[ωB97M-V//r2SCAN+rVV10] CO2 adsorbed on α-cristobalite SiO2(101) with 4.9 single silanols per nm², coverage 0.61 per nm², intact (remark: the same calculation in r2SCAN+rVV10 missed its lab check): adsorption energy (negative if bound) = -0.32 eV